CsRb2PuF6 [P21/c] / r2SCAN / B/G ratio 2.87 / vl 2.76 km/s / shear-wave speed cs 1.34 km/s / mean sound velocity vm 1.51 km/s / θ_Debye 158 K / κL,min 0.37 W m-1 K-1
Ca4RhP [P4/mmm] / r2SCAN (remark: metallic, and in good metals electrons carry most of the heat) / B/G ratio 3.63 / vl 4.41 km/s / shear-wave speed cs 1.98 km/s / mean sound velocity vm 2.23 km/s / θ_Debye 221 K / κL,min 0.51 W m-1 K-1
Mg4RuIrSn2 [P-6m2] / r2SCAN (remark: metallic, and in good metals electrons carry most of the heat) / B/G ratio 2.36 / vl 4.73 km/s / shear-wave speed cs 2.46 km/s / mean sound velocity vm 2.75 km/s / θ_Debye 306 K / κL,min 0.75 W m-1 K-1
SrCu(OH)4·H2O [P2/c] / r2SCAN / B/G ratio 2.24 / vl 4.64 km/s / shear-wave speed cs 2.46 km/s / mean sound velocity vm 2.74 km/s / θ_Debye 383 K / κL,min 1.2 W m-1 K-1
Ba3Zn9Al2 [Immm] / r2SCAN (remark: metallic, and in good metals electrons carry most of the heat) / B/G ratio 2.15 / vl 3.39 km/s / shear-wave speed cs 1.81 km/s / mean sound velocity vm 2.03 km/s / θ_Debye 212 K / κL,min 0.48 W m-1 K-1
Hg2Ge2As3P [C2] / r2SCAN+rVV10 (remark: metallic, and in good metals electrons carry most of the heat) / B/G ratio 2.04 / vl 4.01 km/s / shear-wave speed cs 2.18 km/s / mean sound velocity vm 2.44 km/s / θ_Debye 251 K / κL,min 0.56 W m-1 K-1
Y2Pd4ZnSn3 [P-4m2] / r2SCAN (remark: metallic, and in good metals electrons carry most of the heat) / B/G ratio 5.32 / vl 4.05 km/s / shear-wave speed cs 1.57 km/s / mean sound velocity vm 1.78 km/s / θ_Debye 193 K / κL,min 0.53 W m-1 K-1
Ca3Rh2Ga4 [C2/m] / r2SCAN (remark: metallic, and in good metals electrons carry most of the heat) / B/G ratio 2.18 / vl 4.36 km/s / shear-wave speed cs 2.33 km/s / mean sound velocity vm 2.60 km/s / θ_Debye 281 K / κL,min 0.66 W m-1 K-1
Th2S5 [Pbcn] / r2SCAN / B/G ratio 2.08 / vl 4.91 km/s / shear-wave speed cs 2.66 km/s / mean sound velocity vm 2.96 km/s / θ_Debye 318 K / κL,min 0.74 W m-1 K-1
Zn3Cr4(PO4)6 [P-1] / r2SCAN+U / B/G ratio 2.05 / vl 7.68 km/s / shear-wave speed cs 4.18 km/s / mean sound velocity vm 4.66 km/s / θ_Debye 628 K / κL,min 1.8 W m-1 K-1
Fe2O(SO4)2 [C2/m] / r2SCAN+U / B/G ratio 1.60 / vl 5.53 km/s / shear-wave speed cs 3.23 km/s / mean sound velocity vm 3.59 km/s / θ_Debye 467 K / κL,min 1.3 W m-1 K-1
Ba2Sc2Ge2O [I4/mmm] / r2SCAN+rVV10 (remark: metallic, and in good metals electrons carry most of the heat) / B/G ratio 1.31 / vl 4.24 km/s / shear-wave speed cs 2.61 km/s / mean sound velocity vm 2.88 km/s / θ_Debye 295 K / κL,min 0.62 W m-1 K-1
CoNi4Ru [C2/m] / r2SCAN (remark: metallic, and in good metals electrons carry most of the heat) / B/G ratio 2.21 / vl 6.06 km/s / shear-wave speed cs 3.22 km/s / mean sound velocity vm 3.60 km/s / θ_Debye 478 K / κL,min 1.4 W m-1 K-1
Na3Sb3O6(AsO4)2 [P2_1/c] / r2SCAN / B/G ratio 1.62 / vl 6.00 km/s / shear-wave speed cs 3.49 km/s / mean sound velocity vm 3.87 km/s / θ_Debye 492 K / κL,min 1.3 W m-1 K-1
V2Pd9Al [P4/mmm] / r2SCAN (remark: metallic, and in good metals electrons carry most of the heat) / B/G ratio 2.49 / vl 5.22 km/s / shear-wave speed cs 2.67 km/s / mean sound velocity vm 2.99 km/s / θ_Debye 365 K / κL,min 0.99 W m-1 K-1
TaTc [Pm-3m] / r2SCAN (remark: metallic, and in good metals electrons carry most of the heat) / B/G ratio 1.92 / vl 5.65 km/s / shear-wave speed cs 3.13 km/s / mean sound velocity vm 3.49 km/s / θ_Debye 413 K / κL,min 1.0 W m-1 K-1